First-principles data

LDA+SOC gives a (100)-oriented film of Mg2LaZn2 (≈9-Å-thick layer with the outermost La substituted by Sc, indices in the ordered crystal's lattice basis) an average DOS within approximately ±0.2 eV of the Fermi level of 0.729 states/eV per atom. DFT-PBEsol predicts that BaCaPt2Ga2 (space group P-3m1) has an average DOS within approximately ±0.2 eV of the Fermi level of 0.545 states/eV per atom, a Voigt–Reuss–Hill shear modulus of 20.27 GPa, an isotropic Young's modulus in the Voigt–Reuss–Hill (VRH) scheme of 55.43 GPa, an elastic stiffness constant C11 of 131.5 GPa, an elastic stiffness constant C12 of 77.77 GPa and an elastic stiffness constant C13 of 54.34 GPa. DFT-PBEsol gives the Cu7GaAl4(001) surface (space group P-1) (d_slab = 12.6 Å) an average DOS within approximately ±0.2 eV of the Fermi level of 0.306 states/eV per atom. r2SCAN+D4 predicts that the BaAuO2(11-20) surface (space group R-3m) (d_slab = 8.4 Å) has an average DOS within approximately ±0.2 eV of the Fermi level of 1.643 states/eV per atom. DFT-r2SCAN gives a (110) film of Ir4Co5 (about 11 Å thick ({100} on the underlying cubic axes), with Rh for the outermost Co) an average DOS within approximately ±0.2 eV of the Fermi level of 1.272 states/eV per atom, a spin polarization near EF of -8.27 % and a maximum local spin moment of 1.915 Bohr magnetons. HSEsol predicts that the TaRhAl2(110) surface (space group P4/mmm) (d_slab = 8.3 Å) has an average DOS within approximately ±0.2 eV of the Fermi level of 0.433 states/eV per atom. DFT-PBEsol predicts that the CaRu2CP(100) surface (space group Cmcm) (d_slab = 3.8 Å) has an average DOS within approximately ±0.2 eV of the Fermi level of 0.578 states/eV per atom. vdW-DF-C09 predicts that the (11-20) surface of MnFe2Co (space group P-6m2) (4.9 Å film) has an average DOS within approximately ±0.2 eV of the Fermi level of 1.295 states/eV per atom, a spin polarization near EF of -26.95 % and a maximum local spin moment of 3.914 Bohr magnetons. rev-vdW-DF2 predicts that the (100) surface of CaRuRhC2 (space group I-4m2) (3.7 Å film) has an average DOS within approximately ±0.2 eV of the Fermi level of 0.332 states/eV per atom. PBEsol+SOC predicts that the Ce2Pd2Cd(100) surface (space group P4/mbm) (d_slab = 3.8 Å) has an average DOS within approximately ±0.2 eV of the Fermi level of 3.505 states/eV per atom, a maximum local spin moment of 0.956 Bohr magnetons and a maximum magnitude of the site-projected orbital moment of 0.824 Bohr magnetons. DFT-PBEsol predicts that the W3MoCr2(101) surface (space group P4/mmm) (d_slab = 8.7 Å) has an average DOS within approximately ±0.2 eV of the Fermi level of 0.993 states/eV per atom. DFT-PBEsol predicts that a (10-10)-oriented film of AuBi (about 12 Å thick, with tin in place of the outermost bismuth) has an average DOS within approximately ±0.2 eV of the Fermi level of 0.378 states/eV per atom. DFT-HSE06 gives HfCu2 (space group P6/mmm) an average DOS within approximately ±0.2 eV of the Fermi level of 0.335 states/eV per atom and an average band velocity magnitude at EF of 5.692 10⁵ m/s. DFT-HSE06 predicts that TaVMoC2 (space group R3m) has an average DOS within approximately ±0.2 eV of the Fermi level of 0.509 states/eV per atom. vdW-DF2 predicts that the Tc2P3(100) surface (space group C2/m) (d_slab = 20.4 Å) has an average DOS within approximately ±0.2 eV of the Fermi level of 0.395 states/eV per atom. HISS predicts that the TiRh4Al5(110) surface (space group P4/mmm) (d_slab = 4.2 Å) has an average DOS within approximately ±0.2 eV of the Fermi level of 0.425 states/eV per atom.